Calculated properties

| Formula | Symmetry | Functional | Valence spin splitting [meV] | Conduction spin splitting [meV] |
|---|---|---|---|---|
| RbHTe | Amm2, orthorhombic | r²SCAN + SOC | 0.00 | 1 |